Q: What does PBEsol on r²SCAN geometries give for Rh on Cu's site at the extrinsic stacking fault on (111) in Cu (Fm-3m) (remark: not checked against measurements)?
A: The segregation energy (on the site nearest the fault plane, negative if bound) is 0.026 eV and the segregation energy (on the lowest site near the fault, negative if bound) is 0.010 eV.

Q: What does ωB97X-D3(BJ) give for the TS of the protolysis MoO<sub>2</sub>Br<sub>2</sub>(g) + HCl(g) → MoO<sub>2</sub>BrCl(g) + HBr(g) (singlet pathway)?
A: The Mo-Br distance (breaking bond) is 2.68 Å, the Mo-Br Mayer bond order (breaking bond) is 0.59, the H-Cl distance (breaking bond) is 1.63 Å, the H-Cl Mayer bond order (breaking bond) is 0.37, the Mo-Cl distance (forming bond) is 2.49 Å and the Mo-Cl Mayer bond order (forming bond) is 0.64.

Q: What does r²SCAN with half a core hole give for an O atom (neighbours Zn at 1.84 Å (which has 4 O), In at 2.09 Å (5 O), In at 2.14 Å (5 O); 2.79 Å from the defect) at an O vacancy (charge +2; the missing O was bonded to 1 Ga and 3 Zn; nearest metals Zn at 1.8 Å, Ga at 2.0 Å, Zn at 2.8 Å, Zn at 2.8 Å and In at 3.5 Å) in amorphous InGaZnO<sub>4</sub> with a low mass density of 5.24 g cm⁻³ (broadening = 1 eV, energy calibrated to expt. ZnO peak) (remark: not checked against measurements; a learned potential made the glass; includes a lasting rearrangement of the glass)?
A: The peak cross-section of the O K-edge absorption (1st of 5 peaks) is 1.00 Mb, the peak cross-section of the O K-edge absorption (2nd of 5 peaks) is 0.97 Mb, the peak cross-section of the O K-edge absorption (3rd of 5 peaks) is 0.80 Mb, the peak cross-section of the O K-edge absorption (4th of 5 peaks) is 0.67 Mb and the peak cross-section of the O K-edge absorption (5th of 5 peaks) is 0.52 Mb.

Q: What does optB88-vdW//rev-vdW-DF2 give for the reaction Cu(dmap)2* → Cu(CH3N(CH3)CH2CH(CH2)O)(dmap)* + H* on Al-terminated θ-CuAl2(001) precovered with 3.8 CH3 per nm² (1.83 nm² cell, dmap: 1-dimethylamino-2-propoxide) (remark: the same calculation in rev-vdW-DF2 missed its lab check on clean surfaces' barriers; the surface itself rearranges; the layer rearranges into a higher form than its reference, and a lower one may exist; the search may have missed a lower arrangement of the layer; it binds differently on the clean surface)?
A: The energy of the transition state less that on the clean surface, both relative to the gas is -0.14 eV.

Task: estimate the scalar-relativistic Hartree-Fock result for a single gas-phase pair of neutral Sn and La atoms (lowest electronic state found, head-on collision, vs. center-of-mass energy) (remark: not checked against measurements).
Answer: distance of closest approach (at 1 eV) 2.428 Å, distance of closest approach (at 3 eV) 2.242 Å, distance of closest approach (at 10 eV) 1.948 Å, distance of closest approach (at 30 eV) 1.649 Å, distance of closest approach (at 100 eV) 1.303 Å and distance of closest approach (at 300 eV) 1.014 Å

Q: What does PBEsol on HSE06 geometries give for a vacancy of O in beta-Ga2O3 (C2/m) (charge +1, spin 1/2, on the O site with 3 Ga at a mean 1.91 Å, about Cs symmetry) (remark: this charge is never the stable one)?
A: The net spin on all the Ga atoms is 0.59 electrons and the net spin on all the O atoms is 0.41 electrons.

Q: What does optB88-vdW//rev-vdW-DF2 give for the ring-opening step cyclo[CCCH<sub>2</sub>CH<sub>2</sub>CH(O)CH]* -> CCH<sub>2</sub>CH<sub>2</sub>CH(O)CHC* on the Ru(0001) surface (remark: the same calculation in rev-vdW-DF2 missed its lab check)?
A: The activation barrier from the adsorbed reactant is 0.36 eV.

Q: What does rev-vdW-DF2 give for the rearrangement of adsorbed Ta(NH<sub>3</sub>)Br<sub>2</sub> to adsorbed Ta(HBr)(NH<sub>2</sub>)Br on the N-terminated (10-11) surface of ε-TaN (remark: this method puts whole depositions too far uphill)?
A: The reaction energy (each species adsorbed separately) is 1.30 eV.